DFT results

Calculations on a vacuum-separated HfO2 (-111) slab containing 6 cation layers and constructed from the monoclinic structure (space group P21/c) (2×1 cell, bare, doped with 1 Si for Hf per 87 Å² cell, dopants in the second cation layer) with one-shot HSE06 on r2SCAN+rVV10 orbitals and geometries (remark: the same calculation in r2SCAN+rVV10 missed its lab check) yield a segregation energy from the film's middle (negative if favorable) of -0.022 eV per Si.
Calculations on a free-standing (100) film of 6 cation layers cut from polar orthorhombic (Pca21) Hf0.5Zr0.5O2 (polar axis c, Hf and Zr in alternate planes, 1×2 cell, bare, doped with 1 Si for Hf per 51 Å² cell, dopants in the outermost cation layer at the face with the lower vacuum level before doping) with PBEsol on r2SCAN+rVV10 geometries (remark: the same calculation in r2SCAN+rVV10 missed its lab check; the doped film is only metastable; includes the doped film's leaving its phase with the dopants in the middle) yield a segregation energy from the film's middle (negative if favorable) of -0.217 eV per Si.
With one-shot HSE06 on r2SCAN+rVV10 orbitals and geometries, we obtain for a polar o-phase (Pca21) ZrO2 (100) film with 6 layers of metal ions and vacuum on both sides (polar axis c, 1×2 cell, bare, doped with 1 Si for Zr per 51 Å² cell, dopants in the outermost cation layer) (remark: the same calculation in r2SCAN+rVV10 missed its lab check; includes the doped film's leaving its phase with the dopants in the middle) a segregation energy from the film's middle (negative if favorable) of -0.618 eV per Si.